r²SCAN+rVV10 predicts that HfCp(NMe2)3 adsorbed on a free monolayer of MoS2 (0.72 intact molecules per nm²) has a shortest adsorbate-surface H(ads)···S(surf) contact (non-bonded) of 2.79 Å, a maximum change in Hf–C bond length upon adsorption of -0.053 Å and a maximum change in Hf–N bond length upon adsorption of 0.022 Å.